optB86b-vdW gives a 5-layer stack of MoS2 in AbA BcB CbC BcB CaC stacking (sites lettered from the bottom, anions in capitals) (remark: not checked against measurements) a mean electrostatic potential at layer 2's atoms minus layer 1's (from the bottom) of -50.2 mV, a mean electrostatic potential at layer 3's atoms minus layer 2's (from the bottom) of -1.4 mV, a mean electrostatic potential at layer 4's atoms minus layer 3's (from the bottom) of 0.0 mV and a mean electrostatic potential at layer 5's atoms minus layer 4's (from the bottom) of -64.9 mV.
rev-vdW-DF2 with spin-orbit coupling predicts that a 5-layer stack of WSe2 in AbA BcB CaC BcB CbC stacking (sites lettered from the bottom, anions in capitals) (remark: not checked against measurements) has a mean electrostatic potential at layer 2's atoms minus layer 1's (from the bottom) of -42.3 mV, a mean electrostatic potential at layer 3's atoms minus layer 2's (from the bottom) of -50.7 mV, a mean electrostatic potential at layer 4's atoms minus layer 3's (from the bottom) of 49.4 mV and a mean electrostatic potential at layer 5's atoms minus layer 4's (from the bottom) of -8.8 mV.